Computed values

| Formula | Space group | Case | Method | Remark | Result |
|---|---|---|---|---|---|
| SrAlGe | P-6m2 | r2SCAN-optimized geometry | PBEsol + Boltzmann transport with a constant mean free path | the same calculation in r2SCAN missed its lab check; the lattice has imaginary phonons at 295 K in one or more functionals; the mean Hall coefficient's sign depends on the scattering that is assumed | low-field ordinary Hall constant at 295 K for a field applied along the a direction (positive if hole-like) -1.14 ×10⁻¹⁰ m³/C; weak-field ordinary Hall constant at 295 K for a c-axis field (positive if hole-like) -1.20 ×10⁻¹⁰ m³/C; direction-averaged ordinary low-field Hall coefficient RH at 295 K (negative for electrons) -1.16 ×10⁻¹⁰ m³/C |
| gas-phase dissociation RuEt(CO)⁻ → Ru(CO)⁻ + C2H5 | - | - | ωB97M-V//ωB97X-D3(BJ) | not checked against measurements; unsure, as CCSD(T) disagrees; a ground state's spin is unsure | ΔE of dissociation at 0 K 2.19 eV |
| sapphire (aluminum oxide) | - | As replacing O (As_O), charge 0, spin 1/2, about C2 symmetry, nucleus: Al with 6 O at 1.86 to 1.97 Å, 4.72 Å from the atom with the most spin, mean of 2 alike | r²SCAN on HSE06 geometries | the isotropic part lacks core polarization | isotropic ²⁷Al HFCC 14.4 MHz; axial part b of the aluminum-27 hyperfine interaction (A∥ = A_iso + 2b) 1.47 MHz |
| amorphous In-Zn-O with In:Zn = 1:3 | - | O atom (bonded to 1 In and 3 Zn at 1.91 to 2.16 Å) (the 3rd highest in coupling of 3 such), sample 4, generated by quenching, no defect introduced | LAK on r²SCAN geometries | such values missed their lab check; a learned potential made the glass | C_Q (e²qQ/h) of ¹⁷O -2.94 MHz |
| freestanding HfO₂ membrane with (001) faces and 6 cation layers, derived from the tetragonal P42/nmc polymorph | - | hkl in the 3.6 × 3.6 × 5.2 Å cell setting, 3 H₂O/25 Å² adsorbed on each face | one-shot HSE06 on r²SCAN+rVV10 orbitals and geometries | not checked against measurements; the film left that phase as it relaxed, and what it became depends on the search | slab energy in excess of the bulk crystal and free H₂O at 0 K, divided by the total area of both surfaces -0.663 J/m^2; energy measured from the monoclinic (P21/c) bulk and a reservoir of free H₂O at 0 K -19.9 meV per cation |
| amorphous Ga-Zn-O with Ga:Zn = 2:1 | - | O atom (neighbours Ga at 1.79 Å (which has 4 O), Ga at 1.85 Å (3 O), Zn at 1.95 Å (4 O); 2.83 Å from the defect) at an O vacancy holding one H (charge 0; as H on metal; the missing O was bonded to 2 Ga and 1 Zn; nearest metals Ga at 1.8 Å, Ga at 2.1 Å, Zn at 2.4 Å, Ga at 3.6 Å and Ga at 3.6 Å) | r2SCAN | a learned potential made the glass; it may ionize in a larger cell; this form is never the stable one in HSE06 | s-channel spin population in the atom's projector augmented-wave sphere 0.007 electrons; atomic p spin population (PAW sphere) 0.037 electrons |
| gas-phase reaction Al(CH3CH(CH3)O)(CH3)2 + Si(OCH3)(OSiH3)3 → Al(OSi(OSiH3)3)(CH3CH(CH3)O)(CH3) + C2H6 | - | second reactant: a molecular model of a methoxy group; surface modeled: silica | transition-state theory with Eckart tunneling on ωB97M-V//ωB97X-D3(BJ) | not checked against measurements | common logarithm of the limiting high-pressure reaction probability per collision at 100 °C -31.2; common logarithm of the limiting high-pressure reaction probability per collision at 200 °C -26.6; common logarithm of the limiting high-pressure reaction probability per collision at 300 °C -23.5; common logarithm of the limiting high-pressure reaction probability per collision at 400 °C -21.2 |
| vacancy of Mo in free-standing monolayer MoSSe (Janus 2H) | - | - | rev-vdW-DF2 | not checked against measurements | formation enthalpy of the neutral defect with respect to bcc Mo 6.25 eV |
| the reaction cyclo[C(CH3)(SiI)CHCHCHCH]* → (MeCp)* + SiI* on Si-terminated ZrSi2(021) (axes c < a < b) | - | - | RPBE//rev-vdW-DF2 | not checked against measurements | ΔE of reaction with adsorbates at infinite separation -1.01 eV |
| polar orthorhombic (Pca21) Hf₀.₅Zr₀.₅O₂ with Gd on 12.5% of the cation sites and compensating vacancies on 3.12% of the O sites | - | (111) thin film under -2% biaxial strain, one quasirandom Hf₁₄Zr₁₄Gd₄O₆₂ supercell | r²SCAN+rVV10 | - | cell volume normalized per cation site 33.80 Å^3; average polar distortion amplitude per anion, measured from the fluorite positions 0.238 Å; half the trace of the in-plane stress tensor (tensile positive) -6.0 GPa |
| Ga₂O₃ (amorphous) | - | Ga atom (bonded to 5 O; to 6 O without the defect; 2.29 Å from the defect) at an O vacancy (charge 0; the missing O was bonded to 4 Ga; nearest metals Ga at 1.5 Å, Ga at 1.8 Å, Ga at 2.3 Å, Ga at 2.3 Å and Ga at 3.4 Å) | HSE06 on r²SCAN geometries | such values missed their lab check; a learned potential made the glass | ⁷¹Ga quadrupole coupling C_Q (eQV_zz/h) -16.8 MHz |
| amorphous phase of Nb₂O₅ | - | reaction Nb-O + H2O → Nb-OH + H-O of one molecule with one Nb-O bond, bond with the minimum transition-state energy among those sampled | r²SCAN+rVV10 | barely checked against measurements; a learned potential made the glass; probably about 0.2 eV too low, to judge by coupled cluster on molecules; the search is unsure in glasses with a metal; the molecule may have easier ways to react; the attacked bond doesn't fully break | activation energy relative to the molecule's lowest-energy state next to the bond 0.72 eV |
| bare Ru(0001) slab | - | C atom (bonded to 2 H and 2 C; one of 2 alike) of intact adsorbed BuOH, θ = 0.99 nm⁻² | RPBE ΔSCF on r²SCAN+rVV10 geometries | not checked against measurements | core-level C 1s binding-energy shift (relative to C bonded to 2 H and 2 C in gaseous BuOH, 1.52 and 1.52 Å from its heavy neighbours, after adding the adsorbate-free surface's work function) -0.88 eV |
| bare AlN(10-10) | - | Ti atom (bonded to 4 Cl, and to 2 N of the surface) of intact adsorbed TiCl4, coverage 1.08 per nm² | HSE06 ΔSCF on r²SCAN+rVV10 geometries | its lab check passed, but had no case like this; partly dissociated, with a bond stretched by over 18%; its calibration, in a metal, may not carry over; less sure, as electrons probably drifted into a level that the hole pulls down; less sure for a transition metal in a compound | Ti 2p3/2 XPS peak position on a binding-energy scale zeroed at the adsorbate-free surface's vacuum level and calibrated with one measured line 462.28 eV |
| ZrO₂ doped with 12.5% Mo (cation-site basis) in the polar orthorhombic Pca2_1 phase, with 6.25% cation vacancies (cation-site basis) as charge compensation | - | fully relaxed, one Zr₂₆Mo₄O₆₄ special quasirandom structure (SQS), single-domain, x_1 along the long axis and x_3 along P, with P referenced to fluorite | PBEsol | not checked against measurements; uncertain, as one strain is very soft; functionals disagree widely | piezoelectric strain constant d33 -2.4 pm/V |
| HfCp(NMe2)3 adsorbed on fluorinated monoclinic ZrO2(-111), with 18.0 F per nm² | - | adsorbed without dissociation, 0.75/nm² | HSE06-D3//r²SCAN+rVV10 | not checked against measurements; the surface is metastable, as it has a lower form; a bond of the surface opens | electronic adsorption energy ΔE_ads, exothermic negative -1.86 eV |